Task: estimate the WC result for ReAgF6 in R-3.
Answer: volume 13.9 Å³/atom

Q: What does PET-OMat-S (machine-learned potential) give for PtAl5 in P-3m1?
A: The elastic constant C44 is 29.11 GPa, the Poisson's ratio (Hill average) is 0.397, the longitudinal speed of sound in a polycrystal is 4.572 km/s, the transverse speed of sound in a polycrystal is 1.890 km/s and the elastic Debye temperature is 252.0 K.

Task: estimate the GGA-PBEsol result for Pt4Ni6LiAu in I4/mmm (on the lattice of Pt4Pd6LiAu).
Answer: density of states within about 0.4 eV of the Fermi level 1.447 states/eV per atom, spin polarisation near the Fermi level -49.67 % and largest spin moment on one atom 0.793 μB

Q: What does r²SCAN give for ordered Rb0.5K0.5TlIn2Te2 in C2/m (on the lattice of RbKTl2Au4Te4) (remark: without LO-TO splitting)?
A: The highest zone-center phonon is 158 cm-1.

Task: estimate the MACE-MPA-0 (machine-learned potential) result for B3AlP2Sb2 in P3m1.
Answer: formation energy 0.11 eV/atom

Task: estimate the GGA-PBEsol result for MgCu2SbS4 in I-42m.
Answer: volume 20.8 Å³/atom

Task: estimate the GGA-PBEsol result for BaPdZnAl in R3m (remark: without LO-TO splitting).
Answer: highest zone-center phonon 286 cm-1

Task: estimate the MACE-MPA-0 (machine-learned potential) result for GaAl2N3 in P3m1 (-2% uniaxial strain along [0001]).
Answer: energy relative to the unstrained cell 5.248 meV/atom and uniaxial stress, positive in tension -7.702 GPa

Task: estimate the PBEsol+DMFT result for ScAu2NiB in P4/mmm.
Answer: largest lasting moment of a d shell in the paramagnet 0.090 μB, largest instantaneous moment of a d shell 0.987 μB and mass enhancement of the quasiparticles 1.130

Q: What does HSE give for Y3Zn2Ga in P4/mmm?
A: The density of states within about 0.2 eV of the Fermi level is 0.576 states/eV per atom, the shear modulus (Hill average) is 40.05 GPa, the Young's modulus (Hill average) is 99.18 GPa, the elastic constant C11 is 94.98 GPa, the elastic constant C12 is 45.03 GPa and the elastic constant C13 is 48.50 GPa.

Task: estimate the GGA-PBEsol result for CaLaAuCu in F-43m.
Answer: density of states within about 0.2 eV of the Fermi level 0.685 states/eV per atom, mean Fermi velocity 4.625 10⁵ m/s, shear modulus (Hill average) 24.36 GPa, Young's modulus (Hill average) 64.65 GPa, elastic constant C11 90.91 GPa and elastic constant C12 48.03 GPa

Task: estimate the HSE result for SrLaCo in Cmcm.
Answer: density of states within about 0.2 eV of the Fermi level 0.717 states/eV per atom